Simulation summary

Within PBEsol, ZrGeO4 (space group P21/m) (remark: doubtful) is found to have an effective mass of electrons of 1.11 m0.
ScGaO3 (space group R3c) (uniaxially strained by -3% along [0001], zero transverse strain) was studied in PBE, where its effective mass of electrons equals 0.54 m0.
KIF2 (space group R-3m) was studied in PBE+D3(BJ), where its effective mass of electrons equals 2.46 m0.
Within LDA, Mo4SeTe7 (space group P3m1) (+1% isotropic strain within the (0001) plane) (remark: doubtful: the gap is so narrow that the bands may be inverted) is found to have an effective mass of electrons of 0.80 m0.
CdInGaO4 (space group R3m) (at the lattice parameters of CdInAlO4) was studied in PBEsol, where its effective mass of electrons equals 0.16 m0.
Within LAK, TlSbO3 (space group R-3) (remark: doubtful) is found to have an effective mass of electrons of 0.72 m0.
Ga3AlO6 (space group Cm) (uniaxially strained by +2% along [010], zero transverse strain) was studied in LDA, where its effective mass of electrons equals 0.27 m0.
Within PBEsol, InCu7O4 (space group C2/m) (remark: doubtful: the gap is so narrow that the bands may be inverted) is found to have an effective mass of electrons of 0.15 m0.